DFT results

crystal & symmetry & system & method & remark & surface energy [J/m2] \\
\hline
La$_4$SbSe$_2$S(110) & Imma, #74 & 9.1 Å thick layer & HISS & doubtful: it includes the strain energy of another functional's geometry & 0.49 \\
IrPtSi(110) & F$\bar{4}$3m, #216 & 9.9 Å thick layer & r²SCAN+D3(BJ)-ATM & doubtful: it includes the strain energy of another functional's geometry & 2.44 \\
Sr2PbGe2 & Cmmm & (100) surface, 6.0 Å film & rev-vdW-DF2 & doubtful: it includes the strain energy of another functional's geometry & 0.81 \\
RhCu$_8$(110) & I4/mmm, #139 & 21.5 Å thick layer & PET-MAD-S 1.6 (machine-learned potential) & - & 1.77 \\
CaMg2Ir & Cmcm & (001) surface, 12.0 Å film & r²SCAN & - & 0.89 \\
ScTaCo$_2$Bi$_2$(110) & Pmn2$_1$, #31 & 7.7 Å thick layer & r²SCAN & - & 1.76 \\
YbH$_2$O$_2$Cl(010) & P2$_1$/m, #11 & 3.5 Å thick layer & SOGGA & doubtful: it includes the strain energy of another functional's geometry & 0.39 \\
Zr$_3$Fe$_2$Cu(101) & P4/mmm, #123 & 8.9 Å thick layer & EAM (force field) & - & 2.53 \\
In$_2$BP$_3$(100) & I$\bar{4}$m2, #119 & 3.7 Å thick layer & PBEsol+D3 & doubtful: it includes the strain energy of another functional's geometry & 0.72 \\
CoPdNi$_2$(110) & P4/mmm, #123 & 3.6 Å thick layer & vdW-DF2 & doubtful: it includes the strain energy of another functional's geometry & 1.40 \\
FeCo$_2$Pt$_5$Ni$_2$(110) & P4/mmm, #123 & 3.8 Å thick layer & EAM (force field) & - & 2.64 \\
Pd$_2$Ni$_2$Zn$_3$(001) & R$\bar{3}$m, #166 & 12.0 Å thick layer & GGA-PBEsol & - & 1.90 \\
MgYPd$_2$(110) & P4/mmm, #123 & 4.8 Å thick layer & PET-OMat-S (machine-learned potential) & - & 0.92 \\
Mg$_2$Pt$_4$Pd$_2$B(101) & I4/mmm, #139 & 4.6 Å thick layer & r²SCAN & - & 1.64 \\
alpha-CuAlBr$_4$(101) & P$\bar{4}$2c, #112 & 5.0 Å thick layer & GGA-PBEsol & - & 0.08 \\
Al5P3As2 & Cm & (010) surface, 3.9 Å film & mBEEF & doubtful: it includes the strain energy of another functional's geometry & 0.72 \\
Ir$_4$Al(110) & I4/m, #87 & 8.5 Å thick layer & GGA-PBEsol & - & 3.28 \\
MgZn$_2$S$_2$Se(100) & Imm2, #44 & 3.9 Å thick layer & r²SCAN+D3(BJ) & - & 0.55 \\
MgAcReO$_6$(11$\bar{2}$0) & P312, #149 & 10.5 Å thick layer & SevenNet-0 (machine-learned potential) & - & 0.74 \\
Au$_2$Cu(10$\bar{1}$0) & P$\bar{6}$2m, #189 & 19.5 Å thick layer & r²SCAN & - & 1.12 \\
Pt3Cu4Al & R3m & (11-20) surface, 6.8 Å film & EAM (force field) & - & 1.91 \\
ZrTiCu(100) & P4/nmm, #129 & 6.1 Å thick layer & HISS & doubtful: it includes the strain energy of another functional's geometry & 2.17 \\
Ti$_2$Ge(001) & I4/mmm, #139 & 7.1 Å thick layer & HISS & doubtful: it includes the strain energy of another functional's geometry & 1.72 \\
Cu$_2$HgGeSSe$_3$(010) & Cm, #8 & 16.1 Å thick layer & PET-MAD-S 1.6 (machine-learned potential) & - & 0.47 \\